First-principles data

Mn5Si3-type Zr5Si3 (space group P63/mcm) was studied in PBE, where its calculated band-gap energy equals 0.00 eV. When Zr5Si3 (P63/mcm) is measured, the band gap is 0 eV (a metal, no gap).